According to PBEsol, the Si_{As} defect (site 2 of 6) in In6AlAs6Sb (space group Cm, no. 8) (substitution level 1/18) has a ΔE_sub of 1.32 eV.
According to HSE06, the Pd_{Ta} defect (site 2 of 2) in TaSe3 (space group P21/m, no. 11) (substitution level 1/8) (remark: doubtful: it includes the strain energy of another functional's geometry) has a ΔE_sub of 3.47 eV.
At the AM05 level, the Sn_{Bi} defect in KLi6BiO6 (space group R-3m, no. 166) (substitution level 1/4) (remark: doubtful: it includes the strain energy of another functional's geometry) shows a ΔE_sub of -0.63 eV.
According to LDA, the Mo_{Hf} defect (14-fold site) in Hf6CoP2 (space group P31m, no. 157) (substitution level 1/18) (remark: doubtful: it includes the strain energy of another functional's geometry) has a ΔE_sub of 0.39 eV.
At the AM05 level, the Ba_{La} defect (7-fold site) in monoclinic La2SiO5 (substitution level 1/8) (remark: doubtful: it includes the strain energy of another functional's geometry) shows a ΔE_sub of 4.28 eV.
At the r2SCAN level, the Sb_{P} defect (site 2 of 3) in Ga4BP5 (space group I-4m2, no. 119) (substitution level 1/25) shows a ΔE_sub of 0.86 eV.
According to PET-OMat-S (machine-learned potential), the Lu_{Pt} defect (site 1 of 3) in PtS (space group P42/m, no. 84) (substitution level 1/16) has a ΔE_sub of -2.93 eV.
According to PET-MAD-S 1.6 (machine-learned potential), Cd substituting for Ga in La3Ni4Ga2 (space group C2/m) (1 in 6) has a ΔE_sub of 1.18 eV.
At the PBEsol level, the P_{S} defect (site 5 of 6) in Zn7S6Te (space group P1, no. 1) (substitution level 1/12) (remark: doubtful: it relaxed to a cell whose proportions differ from the given one's by over 8%) shows a ΔE_sub of 1.93 eV.
At the PBEsol level, the Fe_{Rh} defect in WRh3 (space group P63/mmc, no. 194) (substitution level 1/18) shows a ΔE_sub of 0.39 eV.
According to PBEsol, the Sn_{Ga} defect (site 3 of 4) in CdGa5Al5O16 (space group Cm, no. 8) (substitution level 1/5) has a ΔE_sub of 2.58 eV.
At the r2SCAN level, In substituting for Al in Ga3AlN4 (space group Fmm2) (1 in 4) shows a ΔE_sub of 3.51 eV.
At the PBEsol level, Ba substituting for Sr in SrAu4Sn (space group F-43m) (1 in 4) shows a ΔE_sub of 0.24 eV.
At the HSE06 level, the Zr_{V} defect (12-fold site) in V5Se4 (space group I4/m, no. 87) (substitution level 1/15) shows a ΔE_sub of 0.32 eV.
According to r2SCAN+D3(BJ)-ATM, La substituting for Ca in CaY2ZrAs4 (space group P2/m) (1 in 4) has a ΔE_sub of -0.77 eV.
At the r2SCAN level, In substituting for Mg in MgCdZn4O6 (space group Pm) (1 in 4) shows a ΔE_sub of 2.94 eV.
According to r2SCAN, the Cr_{Ga} defect in L12 Fe3Ga (substitution level 1/8) (remark: doubtful) has a ΔE_sub of 1.38 eV.
At the LDA level, F substituting for O (next to 2 Ru) in Ba2TaRuO6 (space group Cmmm) (1 in 18) (remark: doubtful: it includes the strain energy of another functional's geometry) shows a ΔE_sub of -0.09 eV.
At the LDA level, the Ge_{N} defect (site 5 of 6) in BaN6 (space group P21/m, no. 11) (substitution level 1/48) (remark: doubtful: it includes the strain energy of another functional's geometry) shows a ΔE_sub of 4.68 eV.
According to PBEsol, the In_{Ge} defect in thortveitite-type Sc2Ge2O7 (substitution level 1/6) has a ΔE_sub of 3.76 eV.
According to PET-MAD-S 1.6 (machine-learned potential), the Li_{Ag} defect in La5Ag2Sb (space group I4/mcm, no. 140) (substitution level 1/8) has a ΔE_sub of 0.62 eV.
According to PET-OMAD-S (machine-learned potential), Li substituting for K in KNaNb2O6 (space group Pm) (1 in 4) has a ΔE_sub of 0.21 eV.
At the SCAN+rVV10 level, Si substituting for Sb (next to 3 Al and 1 Ga) in Ga5Al3Sb8 (space group Cmm2) (1 in 16) (remark: doubtful: it includes the strain energy of another functional's geometry) shows a ΔE_sub of 0.92 eV.
At the PBEsol level, Zr substituting for Ti (8-fold site) in Ti5NiSb3 (space group P63/mcm) (1 in 20) shows a ΔE_sub of 0.00 eV.
At the HSE06 level, the Si_{Ga} defect (5-fold site) in Y3Au7Ga4 (space group P-1, no. 2) (substitution level 1/8) shows a ΔE_sub of 0.13 eV.
At the r2SCAN level, the Cd_{Al} defect in RuAl2 (space group I4/mmm, no. 139) (substitution level 1/32) shows a ΔE_sub of 2.20 eV.
According to vdW-DF, the Bi_{Se} defect (site 2 of 2) in Pb3SSeTe (space group P3m1, no. 156) (substitution level 1/6) (remark: doubtful: it includes the strain energy of another functional's geometry) has a ΔE_sub of 2.32 eV.
According to r2SCAN+D3(BJ)-ATM, the Sc_{Ti} defect in TiVAl2 (space group P4/mmm, no. 123) (substitution level 1/9) has a ΔE_sub of 0.35 eV.
According to r2SCAN, As substituting for N (next to 3 Ga and 1 In) in In4Ga3AlN8 (space group Cmm2) (1 in 16) has a ΔE_sub of 2.09 eV.
At the PET-OMat-S (machine-learned potential) level, Re substituting for W in Ti3WAl2 (space group P4/mmm) (1 in 4) shows a ΔE_sub of -0.82 eV.
At the PBEsol level, Mo substituting for Cr in Sc2CrH6 (space group Fm-3m) (1 in 4) shows a ΔE_sub of 0.44 eV.
According to BLYP, the Ru_{W} defect in scheelite-type BaWO4 (substitution level 1/8) (remark: doubtful: it includes the strain energy of another functional's geometry) has a ΔE_sub of 6.21 eV.